First-principles data

rev-vdW-DF2 gives the reaction HCl* → Cl* + H* on Si-terminated C54-TiSi2(111) precovered with 8.8 Si per nm² (1.36 nm² of surface per periodic cell) a stretched Cl-H bond length in the TS geometry (bond breaking) of 1.69 Å, a ν‡ (magnitude of the imaginary frequency, fixed slab) of 669 1/cm, a Q_ads^TS (Bader, net) of -0.51 e and a ZPE correction to the forward barrier of -0.09 eV.